| crystal | case | functional | remark | smallest bonded Si–Ni distance [Å] | max. Si-Ni bond distance [Å] | bonded Si–Si distance [Å] | Si–Si bond length to the adsorbate [Å] |
|---|---|---|---|---|---|---|---|
| clean NiSi(010) slab (Miller indices referred to the Pnma cell with b shortest) | surface Si atom (bonded to 4 Ni and Si, and to Si of the adsorbate; 0.2 Å above the adsorbate-free surface's top heavy atom; one of 2 alike) beside intact adsorbed SiF2, surface coverage 0.89 nm⁻² | r2SCAN+rVV10 | the thin slab distorts; the surface is metastable, as it has a lower form; at best metastable, as a reacted form is lower | 2.28 | 2.48 | 2.46 | 2.38 |